Computed values

At the DFT (r2SCAN) level, B at the Σ5 (001) twist boundary in face-centred cubic Ir (A = 0.74 nm² per solute) (remark: not checked against measurements) shows a free surface segregation energy E_seg (bulk Ir interstitial reference, most stable site on either fracture surface, exothermic negative) of -2.52 eV.